DFT results

| Crystal | Space group | System | Method | Remark | Result |
|---|---|---|---|---|---|
| NpPt | Cmcm | - | r²SCAN | doubtful: the cells may be in different spin or electronic states, so their differences needn't come from the stated change | net spin moment 2.0 μ_B/atom |
| NbPt3Al2 | P4/mmm | (101) surface, 13.7 Å film | r²SCAN+SOC | - | surface formation energy 2.0 J m-2 |
| ScPd2AgGa2 | P-3m1 | (11-20) face, film thickness 8.8 Å | LDA | - | D(E) averaged from about 0.2 eV below to about 0.2 eV above EF 0.501 states/eV per atom |
| Co2Pd3Ni2 | R3m | (11-20) face, film thickness 6.5 Å | EAM (force field) | - | surface formation energy 1.8 J m-2 |
| Pt5In | P-62m | - | HSE06 | - | D(E) averaged from about 0.4 eV below to about 0.4 eV above EF 0.757 states/eV per atom |
| MgZn5O6 | P-4m2 | Zn-site Ni (NiZn) (site 1 of 3), 1 out of 20 | r²SCAN | - | calculated maximum gap around the Fermi energy 0.496 eV; calculated gap between the highest occupied and lowest unoccupied levels 0.496 eV |
| MnRhP | P-62m | - | HSE06 | - | D(E) averaged from about 0.4 eV below to about 0.4 eV above EF 0.373 states/eV per atom; spin polarisation in the vicinity of the Fermi level -14.69 %; largest on-site spin moment 4.008 μB |
| ordered InP0.75Sb0.25 | R3m | (11-20) face, film thickness 10.7 Å | PET-OMat-S (machine-learned potential) | - | surface formation energy 0.4 J m-2 |
| V6AlSn | Pm-3 | - | optB88-vdW | - | D(E) averaged from about 0.4 eV below to about 0.4 eV above EF 1.372 states/eV per atom; spin polarisation in the vicinity of the Fermi level -8.80 %; largest on-site spin moment 0.249 μB |
| GeSi5 | Cc | neutral vacancy on the Si sublattice (VSi) (site 2 of 5), 72-atom simulation cell | HSE06 | doubtful | total magnetic moment per cell 2 μB |
| Hf3Pb | Pm-3m | - | HSE06 | - | atomic volume 22 Å³/atom |
| La2InGaO6 | C2/m | - | SevenNet-l3i5 (machine-learned potential) | - | VRH shear modulus G 53.53 GPa; modulus of elasticity (Hill average) 143.1 GPa; maximum phonon frequency at Γ (simulation cell) 628.3 cm-1; Poisson's ratio (Voigt–Reuss–Hill average) 0.337; isotropic aggregate VP 5.590 km/s; vt (polycrystal) 2.775 km/s |